the non-polar Pbcn phase of Hf₀.₅Zr₀.₅O₂ with 12.5% of the cations replaced by Al and 6.25% by Mo (stress-free, one quasi-random Hf13Zr13Al4Mo2O64 cell) was studied in HSE06 on r2SCAN+rVV10 geometries (remark: not checked against measurements), where its calculated electronic band gap (counting any defect levels) equals 3.2 eV.